Calculated properties

Task: estimate the ωB97X-D3(BJ) result for gaseous MoO2Cl(OEt)⁺ (doublet, cation of: chloro(ethoxo)dioxomolybdenum) (remark: the ion is at best metastable).
Answer: net Hirshfeld spin population at the Cl site 0.00 and ethoxy group spin population (Hirshfeld) 0.96

Task: estimate the ωB97X-D3(BJ) result for gaseous MoO2Cl(OtBu)⁻ (doublet, anion of: (tert-butoxo)chlorodioxomolybdenum).
Answer: net Hirshfeld spin population at the Cl site 0.07 and spin population on t-BuO (Hirshfeld) 0.09

Task: estimate the ωB97X-D3(BJ) result for gaseous MoOCl(OEt)⁺ (doublet, cation of: chloro(ethoxo)oxomolybdenum).
Answer: net Hirshfeld spin population at the Cl site 0.03 and ethoxy group spin population (Hirshfeld) 0.04

Q: What does ωB97X-D3(BJ) give for gaseous MoOCl(NEtMe) (name: chloro(ethylmethylamido)oxomolybdenum) (remark: a ground state's spin is unsure)?
A: The net Hirshfeld spin population at the Cl site is 0.10 and the spin population on the NMeEt fragment from Hirshfeld analysis is 0.12.